First-principles data

1. tetragonal GdBi2O4F (P4/mmm, tetragonal): DFT (r2SCAN) effective mass of holes in the a–b plane 0.77 m_e
2. C10H11ClO3 (Cc): r2SCAN+rVV10 hole band mass in a direction inclined at 4° to [100] 4.2 m_e, effective hole mass along a direction tilted 4° from the normal to the a–b plane 20 m_e
3. monoclinic Li2ZnGeS4 (Pc, monoclinic): DFT (r2SCAN) hole effective mass along the b axis 0.76 m_e, effective hole mass along a direction tilted 5° from the normal to the a–b plane 2.0 m_e, hole band mass in a direction inclined at 5° to [100] 2.2 m_e
4. monoclinic Rb2AgInBr6 (P21/c, monoclinic): r2SCAN+rVV10 hole effective mass along the b axis 0.85 m_e, hole band mass in a direction inclined at 2° to [100] 0.95 m_e, effective hole mass along a direction tilted 2° from the normal to the a–b plane 1.2 m_e
5. triclinic C28H28Br2Cd2N4O10 (P-1, triclinic): r2SCAN+rVV10 mh* (9° from c) 48 m_e
6. trigonal BaInAs (P3m1, trigonal): r2SCAN+rVV10 effective mass of holes in the a–b plane 0.37 m_e, hole effective mass along the c axis 0.31 m_e
7. monoclinic CaLa2PtO6 (P21/c, monoclinic): DFT (r2SCAN) hole effective mass along the b axis 2.3 m_e, mh* (10° from c) 3.0 m_e, effective hole mass along a direction tilted 10° from the normal to the b–c plane 3.6 m_e
8. hexagonal AuTiS2 (P63/mmc, hexagonal): DFT (r2SCAN) effective mass of holes in the a–b plane 0.48 m_e
9. AgCoPO4 (I-4): r2SCAN+U effective mass of holes in the a–b plane 2.7 m_e, hole effective mass along the c axis 5.0 m_e
10. triclinic C18H13BF2N2O3 (P-1, triclinic): r2SCAN+rVV10 effective hole mass 16° away from the [101] direction 3.4 m_e, effective hole mass 24° away from the [1−10] direction 14 m_e
11. KSrLaBr6 (P-31c): r2SCAN+rVV10 effective mass of holes in the a–b plane 12 m_e, hole effective mass along the c axis 1.6 m_e
12. orthorhombic FrOH·H2O (Amm2, orthorhombic): DFT (r2SCAN) mh* along a 2.6 m_e, hole effective mass along the b axis 3.4 m_e, hole effective mass along the c axis 3.5 m_e
13. rhombohedral barium carbodiimide: DFT (r2SCAN) effective mass of holes in the a–b plane 3.7 m_e, hole effective mass along the c axis 1.4 m_e
14. triclinic Na2Cu5Si4O14 (P-1, triclinic): DFT (r2SCAN) effective hole mass along a direction tilted 42° from the normal to the a–b plane 13 m_e, effective hole mass along a direction tilted 24° from the normal to the b–c plane 39 m_e
15. monoclinic K2Cd3Ge2S8 (C2, monoclinic): r2SCAN+rVV10 effective hole mass 17° away from the [10−1] direction 1.0 m_e, hole effective mass along the b axis 1.1 m_e, effective hole mass 19° away from the [101] direction 1.1 m_e
16. tetragonal Tl2NbCl6 (I4/mmm, tetragonal): r2SCAN+rVV10 effective mass of holes in the a–b plane 1.7 m_e